Calculated properties

Au3NbS3Se (R3m, #160) (in the unit cell of Ag3NbS3Se) was studied in LDA, where its hole mass (harmonic mean over directions) equals 0.561 m_e.

Sr2Sc2O5 (P4/mmm) (-2% uniaxial strain along [100]) was studied in vdW-DF2 (remark: doubtful), where its hole mass (harmonic mean over directions) equals 1.255 m_e.

C2H6Hg (P21/c) was studied in MS0 (remark: doubtful), where its hole mass (harmonic mean over directions) equals 2.297 m_e.

HfPtS3Te (P3m1, #156) was studied in BEEF-vdW, where its hole mass (harmonic mean over directions) equals 4.458 m_e.

Within r²SCAN, AgReO4 (I41cd) (remark: doubtful: two programs disagree under PBEsol) is found to have a hole mass (harmonic mean over directions) of 5.367 m_e.

Tl4WO5 (I4, #79) was studied in PBEsol (remark: doubtful), where its hole mass (harmonic mean over directions) equals 0.589 m_e.

SrO2 (Pnma, #62) (at 10 GPa) was studied in PBEsol (remark: doubtful), where its hole mass (harmonic mean over directions) equals 1.799 m_e.

Within r2SCAN+rVV10, RbCO (I4/mmm, #139) (remark: doubtful) is found to have a hole mass (harmonic mean over directions) of 2.588 m_e.

BeAg2GeS4 (I-4) was studied in MS2 (remark: doubtful), where its hole mass (harmonic mean over directions) equals 0.798 m_e.

Within MS-PBEl, RaBi2O6 (P-31m, #162) is found to have a hole mass (harmonic mean over directions) of 2.023 m_e.

Within mTASK, B7As3Sb4 (R3, #146) (under biaxial strain of -3.6% in the (0001) plane, other dimensions fixed) is found to have a hole mass (harmonic mean over directions) of 0.195 m_e.

HgB2C8N8 (P-3m1, #164) was studied in HSE06+D3 (remark: doubtful), where its hole mass (harmonic mean over directions) equals 3.014 m_e.

Within r2SCAN+rVV10, GeIBr (C2/m, #12) (remark: doubtful) is found to have a hole mass (harmonic mean over directions) of 1.436 m_e.

Within r²SCAN, Al4SSe5 (C2/m, #12) is found to have a hole mass (harmonic mean over directions) of 0.806 m_e.

Within PBEsol, GeSnSTe (R3m, #160) (remark: doubtful: the gap is so narrow that the bands may be inverted) is found to have a hole mass (harmonic mean over directions) of 0.172 m_e.

Li2GeS3 (Imm2, #44) was studied in r²SCAN, where its hole mass (harmonic mean over directions) equals 1.063 m_e and its median energy of the optical transitions equals 6.898 eV.

Within LDA, Ge8H26Al2N4 (P-1) is found to have a hole mass (harmonic mean over directions) of 2.268 m_e.

Rb5CuBiP (R3m, #160) was studied in PBEsol, where its hole mass (harmonic mean over directions) equals 1.075 m_e.

BiSb5S2Te7 (Cm) was studied in LDA (remark: doubtful: the gap is so narrow that the bands may be inverted), where its hole mass (harmonic mean over directions) equals 0.221 m_e.

Within r²SCAN, cubic KTaO3 (+0.5% (110) biaxial strain) (remark: doubtful) is found to have a hole mass (harmonic mean over directions) of 1.480 m_e.

Within r²SCAN, Ga5PAs3Sb (Imm2, #44) is found to have a hole mass (harmonic mean over directions) of 0.124 m_e, a shear modulus (Hill average) of 45.79 GPa, a Young's modulus (Hill average) of 112.8 GPa, a Poisson's ratio (Hill average) of 0.232 and a Vickers hardness (empirical estimate) of 6.914 GPa.

Ca3PSb (Pmmn, #59) was studied in TASK, where its hole mass (harmonic mean over directions) equals 0.572 m_e and its median energy of the optical transitions equals 4.636 eV.

C6Cl2N2S4 (P21/c, #14) (at 6 GPa) was studied in r2SCAN+D4 (remark: doubtful), where its hole mass (harmonic mean over directions) equals 1.194 m_e.

Sr2Ca4SeTe5 (C2/m, #12) (-2% [010] uniaxial strain) was studied in PBEsol, where its hole mass (harmonic mean over directions) equals 0.336 m_e, its energy relative to the unstrained cell equals 2.248 meV/atom and its uniaxial stress, positive in tension equals -1.108 GPa.